DFT results

Ba5 Bi1 Ge5 K1 O21 Zn3 in #4 by r²SCAN → ΔEf -2.2 eV atom⁻¹
Fe6 Sc1 Sn6 in #191, (0001) facet, slab: large by r²SCAN → E_ads(F) from r2SCAN -0.68 eV
B8 Ba24 Ir1 O24 P7 in #164 by HSE → bandgap calculated with spin–orbit coupling (SOC) 1.85 eV
Ca7Y8Mn8GeNb8O48 in P1 by r²SCAN → largest atom-resolved magnetic moment 4.12 μ_B, magnetisation μ0M 0.00 T, ferromagnetic stabilization energy relative to the lowest competing magnetic order -8 meV per magnetic atom
CuFeO(PO4) in Pnma by r2SCAN+U → mass per unit volume 4.40 g/cm³, E_compound − E_competing phases -13 meV/atom
U4Zr4P7 in R3m by r²SCAN → calculated band gap Eg 0.0 eV
Fe2W2MoO12 in Pbcn, element: O by r2SCAN+U → surface oxygen vacancy formation energy 3.97 eV
Al1 Os1 Ru6 Ti6 in #148, (14-50) facet by r²SCAN → surface energy per unit area 2.9 J/m²
La5 Rh1 Te4 in #12 by r2SCAN+rVV10, with faces that a learned potential relaxed and DFT didn't → nanoparticle formation energy ΔEf at a size of 5 nm, using slab models relaxed only with a machine-learned interatomic potential -1.423 eV atom⁻¹
BaNi2(AsO4)2 in R-3, neutral O vacancy by r²SCAN → net magnetic moment of the vacancy supercell relative to the pristine supercell 0.00 μ_B
Ni3 Pd13 in #38 by r²SCAN → ΔEf 0.0 eV atom⁻¹
KYHfS4 in Pmma by r²SCAN → volume per atom 27 Å3/atom